LAK on r2SCAN geometries run on indium gallium oxide (amorphous, 1 In per 5 Ga), O atom (neighbours Ga at 1.85 Å (which has 3 O), Ga at 1.92 Å (4 O), Ga at 2.05 Å (5 O); 2.36 Å from the defect) at an O vacancy holding one H (charge +1; as H on metal; the missing O was bonded to 3 Ga; nearest metals Ga at 1.7 Å, Ga at 2.1 Å, Ga at 2.2 Å, Ga at 3.4 Å and Ga at 3.6 Å) (remark: such values missed their lab check; a learned potential made the glass; the structure isn't a minimum in HSE06) finished: ¹⁷O quadrupolar coupling constant C_Q = 6.33 MHz, electric-field-gradient (EFG) asymmetry η = 0.71
PBEsol on HSE06 geometries run on β-Si3N4 [P63/m], Se on N's site, charge -2, spin 1/2, on the N site with 3 Si at a mean 1.74 Å, about C1 symmetry, nucleus: Si with 3 N at 1.78 to 1.81 Å and 1 Se at 2.33 Å, with the most spin (remark: this charge is never the stable one; the isotropic part lacks core polarization) finished: A_iso(²⁹Si) = -402 MHz, anisotropic ²⁹Si hyperfine constant b (A∥ = a + 2b) = -29.4 MHz
HSE06-D3(BJ) on r2SCAN+rVV10 geometries run on single S atom on a freestanding 1H-WSe2 monolayer with one Se vacancy in the top surface (remark: r2SCAN+rVV10 missed the one such barrier measured; bonds of the sheet break open; partly strain, at r2SCAN+rVV10's lattice constant) finished: energy of the penetration transition state with respect to the isolated atom = 0.69 eV, penetration TS energy referenced to an adatom on the defect-free sheet = 2.42 eV
r2SCAN run on BP (F-43m) with 3.12% of the P atoms replaced by Ge (1.3×10²¹ cm⁻³), neutral dopants on a regular lattice, r2SCAN cell of the dopant-free crystal, SOC off (remark: not checked against measurements) finished: VBM position above EF in the charged, jellium-compensated undoped cell with the same hole count = 0.357 eV
HSE06 (relaxed in HSE06) run on O vacancy holding one H in amorphous Sn-Zn oxide (Sn:Zn = 2:1), averaged across sites, EF at the CBM, relative to half the O2 and half the H2 energies (remark: a learned potential made the glass; not checked against measurements) finished: defect formation energy, q = +1 = 2.77 eV
r2SCAN+rVV10 run on Cl-terminated Ge(111) (one Cl per surface Ge atom), etch step F(g) → F (on the site's own Ge), with none of the surface's bonds parted (the first reaction of F• near the Ge-Ge back bond of (*Ge)3GeCl), 1.25 nm² slab model (remark: this method missed its lab check on barriers; a barrierless path may exist; a state is metallic, and so sensitive to the k-mesh; another bond may react more easily; semilocal DFT tends to lower or remove radicals' barriers; the etchant has already bound at the start; the saddle covers only part of the step; the saddle may be that of another motion) finished: backward activation energy Ea,b = 0.14 eV
PBEsol on rescaled r2SCAN geometries run on Al [Fm-3m], interstitial S, under 1 bar of S2, if no compound forms (remark: not checked against measurements) finished: log₁₀ ceq (dissolved S atoms per host atom, T = 100 °C) = -16.2, log₁₀ ceq (dissolved S atoms per host atom, T = 400 °C) = -11.1, log₁₀ ceq (dissolved S atoms per host atom, T = 800 °C) = -8.6
r2SCAN on HSE06 geometries run on α-quartz SiO2 [P3221], Mg on Si's site next to S on O's site, charge -1, spin 1/2, about C1 symmetry, nucleus: O with 2 Si at 1.61 Å, 3.45 Å from the atom with the most spin (remark: in a test radical the isotropic part was over 25% off the all-electron value) finished: ¹⁷O A_iso = -2.65 MHz, ¹⁷O anisotropic HFCC A_aniso (A∥ = A_iso + 2A_aniso) = -0.81 MHz
r2SCAN run on bixbyite indium oxide, Te-on-O substitution, μ_tot(q = +3) = 1 μB, μ_tot(q = +2) = 0 μB, q = +3 in a metastable atomic configuration (remark: it has rearranged away from the named sites; one charge is never the lowest (negative U); such energies were too low in their lab check) finished: vertical luminescence energy for conduction-band electron capture, initial defect charge +3 = 0.60 eV
r2SCAN ΔSCF on HSE06 geometries run on a-Al2O3/a-InGaZn4O7 stack, O atom (bonded to 3 Zn at 1.96 to 2.04 Å and 1 In at 2.14 Å; 2.9 Å from the defect's centre; 2.8 Å into the amorphous InGaZn4O7 from the interface) at an O vacancy with added N (charge 0; spin moment 1 μB; 2.2 Å into the amorphous InGaZn4O7 from the interface) in a stack (remark: atoms' shifts narrowly missed their lab check; one small model of the interface; the mean of any spin-split line) finished: O 1s CLS vs. mean BE inside defect-free a-InGaZn4O7 = -0.46 eV
optB88-vdW//rev-vdW-DF2 run on atomic Cl on Ni2Si(100) (δ phase, axes b < a < c, Ni-terminated) precovered with 3.8 N(CH3)2 per square nanometre, lateral cell area: 1.05 nm² (remark: the same calculation in rev-vdW-DF2 missed its lab check on clean surfaces; the layer rearranges into a higher form than its reference, and a lower one may exist) finished: adsorption energy, with more negative values meaning stronger binding = -3.17 eV, change in adsorption energy relative to the clean surface (positive = weaker binding) = 0.34 eV
DD-PBE0 on HSE06 geometries run on HfZrO4 [Pc], Al on Zr's site next to Si on Hf's site, polar orthorhombic phase, Hf and Zr in alternate (001) planes, charge 0, spin 1/2, about C1 symmetry (remark: a lower, rearranged state exists) finished: summed spin population Σρ(Al) = 0.00 electrons, summed spin population Σρ(Hf) = 0.00 electrons, summed spin population Σρ(O) = 1.02 electrons, summed spin population Σρ(Si) = -0.01 electrons, summed spin population Σρ(Zr) = -0.01 electrons
r2SCAN run on indium gallium oxide (amorphous, 2 In per 1 Ga), O atom (bonded to 2 In and 1 Ga; 1.75 Å from the defect) at interstitial H (charge -1; as a hydroxyl; nearest metals In at 2.5 Å, In at 2.7 Å, In at 2.7 Å, In at 2.7 Å and In at 2.8 Å) (remark: such values missed their lab check; a learned potential made the glass; metals trap two of the electrons, and in HSE06 such forms are almost never as stable as charge +1; includes a lasting rearrangement of the glass) finished: ¹⁷O quadrupolar coupling constant C_Q = 4.33 MHz, electric-field-gradient (EFG) asymmetry η = 0.18
optB86b-vdW on r2SCAN geometries run on hexagonal zirconium diboride [P6/mmm], Sn-on-Zr substitution (remark: not checked against measurements; may not be converged with the cell's size) finished: dissolution energy of Sn with elemental bulk Sn and Zr as reference states = 6.54 eV
r2SCAN-D4/SMD//B3LYP-D4 with no outer waters run on reaction [Hf(OH)4(H2O)2] + C8H6O4 ⇌ [Hf(C8H4O4)(OH)2(H2O)3] + H2O in aqueous solution, ligand, in any protonation state: phthalate (remark: not checked against measurements, and ωB97M-V/SMD's mean absolute error on binding constants is 9.3 log units) finished: log K value for the reaction at 25 °C = 7.7
DD-RSH-CAM run on tetragonal ordered Mg0.5Zn0.5Se [P-4m2], Mo-on-Zn substitution, chemically ordered alloy finished: zero-phonon energy for hole capture at a centre of charge 0 = 1.95 eV, relaxation energy for hole capture in charge state 0 = 0.46 eV, ⟨ħω⟩ (h⁺ capture, initial q = 0) = 26 meV, lower bound on the Huang–Rhys factor S for hole capture in charge state 0 = 17.4, classical barrier for nonradiative hole capture in charge state 0 = 1.22 eV, PL peak position for radiative hole capture by the 0 charge state = 1.49 eV